Formula, Space group, Functional, Remark, Total magnetic moment per atom [Bohr magnetons per atom]
Nb2CuO6, P42/mnm, r²SCAN, -, 0.11
FeSiO3, C2/c, HSE06, -, 0.00
Fe3H9S2O15, P1, r2SCAN+U+rVV10, -, 0.00
Ti3MnCu4Nd4Ba4O22, P4mm, r2SCAN+U, 4f moments left out; the magnetic order is undecided, 0.08
GaCr2C MAX phase, -, GGA-PBEsol, the magnetic order is undecided, 0.00
Al11Mn4, P-1, GGA-PBEsol, the magnetic order is undecided, 0.00
CuAgF3, P21/c, r2SCAN+U+rVV10, -, 0.00
VCa2O4, Pbam, r2SCAN+U, the magnetic order is undecided, 0.14
NbHf3C4, R-3m, r²SCAN, -, 0.00
Zr2La2O7, Cmc21, r²SCAN, -, 0.00
SrMgFe4O7, Cc, r2SCAN+U, -, 0.00
CaPb2Bi2, Cmcm, r²SCAN, -, 0.00
CuY2KS4, Cmcm, r²SCAN, -, 0.00
Ta6Ga5, P63/mmc, r²SCAN, -, 0.00
Er2Os3Ir, P63/mmc, r²SCAN, 4f moments left out, 0.00
Mn2Pd3Sn, C2/m, r²SCAN, the magnetic order is undecided, 0.00